Q: What does GFN1-xTB (tight binding) give for tetragonal Al<sub>3</sub>As<sub>2</sub>P (I-4m2) (biaxially strained by -0.8% in the (110) plane)?
A: The E<sub>strain</sub> is 0.760 meV per atom and the average in-plane stress (tensile positive) is -0.720 GPa.

Task: estimate the PET-OMat-S (machine-learned potential) result for rock-salt GaTe (Fm-3m) (-1% uniaxial strain along [111]).
Answer: E<sub>strain</sub> 0.477 meV per atom and σ (uniaxial, tension positive) -0.563 GPa

Q: What does r²SCAN give for tetragonal Ba<sub>2</sub>BeN<sub>2</sub> (I4/mmm) (uniaxial strain ∥ [100]: -0.75%)?
A: The E<sub>strain</sub> is 0.315 meV per atom and the σ (uniaxial, tension positive) is -0.658 GPa.

Q: What does r²SCAN give for zinc-blende AsB (biaxially strained by +2% in the (110) plane)?
A: The E<sub>strain</sub> is 12.01 meV per atom and the average in-plane stress (tensile positive) is 6.848 GPa.

Task: estimate the PBEsol result for CdTe (biaxially strained by -1% in the (111) plane).
Answer: E<sub>strain</sub> 1.730 meV per atom and average in-plane stress (tensile positive) -0.741 GPa

Task: estimate the PBEsol result for monoclinic CdO<sub>3</sub>Sn (P2<sub>1</sub>/m) (uniaxial strain ∥ [010]: -2.25%, transverse dimensions constant).
Answer: E<sub>strain</sub> 4.910 meV per atom and σ (uniaxial, tension positive) -4.750 GPa

Task: estimate the PET-OMat-S+D3(BJ) (machine-learned potential) result for CuAl3P2Se2 (P-4m2) (+2% biaxial strain in the (001) plane).
Answer: E<sub>strain</sub> 5.250 meV per atom and average in-plane stress (tensile positive) 1.970 GPa

Task: estimate the r²SCAN result for monoclinic Cu<sub>2</sub>GeHgS<sub>2</sub>Te<sub>2</sub> (C2) ((010) biaxial strain, ε<sub>∥</sub> = +2%, ε<sub>⊥</sub> = 0).
Answer: E<sub>strain</sub> 7.416 meV per atom and average in-plane stress (tensile positive) 2.359 GPa

Q: What does r²SCAN give for tetragonal Ga<sub>2</sub>Te<sub>5</sub> (I4/m) (uniaxial strain ∥ [001]: +2.4%)?
A: The E<sub>strain</sub> is 3.460 meV per atom and the σ (uniaxial, tension positive) is 1.415 GPa.

Q: What does LDA give for monoclinic Cd<sub>4</sub>MgSe<sub>5</sub>TeZn (Cm) (biaxially strained by -1% in the (001) plane)?
A: The E<sub>strain</sub> is 1.213 meV per atom and the average in-plane stress (tensile positive) is -0.713 GPa.

Q: What does PET-OMat-S (machine-learned potential) give for trigonal MgO (P3m1) (strained +3.6% in shear between [1-100] and [11-20])?
A: The E<sub>strain</sub> is 2.509 meV per atom and the shear stress σ<sub>s</sub> is 1.806 GPa.

Q: What does PBEsol give for hexagonal OZn (P6<sub>3</sub>mc) ((11-20) biaxial strain, ε<sub>∥</sub> = +1%, ε<sub>⊥</sub> = 0)?
A: The E<sub>strain</sub> is 2.300 meV per atom and the average in-plane stress (tensile positive) is 3.070 GPa.